compound  symmetry  system  theory  result
AlBiSe  P21/m  -1.2% uniaxial strain along [010]  r²SCAN+D3(BJ)  distance from Se to its farthest first-shell neighbor 2.474 Å; average transverse strain 0.354 %
InGa₂AlSb₄  C2/m  -  r²SCAN  frequency of the lowest Γ-point optical mode (negative values denote imaginary frequencies) 38.25 cm^-1